orthorhombic Co1 Cu1 F8 Fe1 Sr1 (Cmm2)
functional: DFT-PBEsol
mean distance from Fe to its 6 nearest neighbours: 2.008 Å